DFT results

At the r²SCAN + one-dimensional multiphonon theory with HSE06 coupling level, interstitial boron in baddeleyite-type HfO2 (spin state with total moment 0 μB for defect charge +3 and 1 μB for defect charge +2, metastable form of the defect at charge +3) (remark: one charge is never the lowest (negative U); the carrier changes its orbital on the way; from an extrapolated curve; near or past the s-wave limit, so it only shows fast capture; such values missed their lab check badly, and real capture can be far faster) shows a σn(T = 300 K) for direct multiphonon capture of an electron at a defect of charge +3 of 4.6e-13 cm².